Calculated properties

DFT-PBEsol run on NbSi3CGe3 (space group Amm2) finished: density of states within about 0.2 eV of the Fermi level = 0.377 states/eV per atom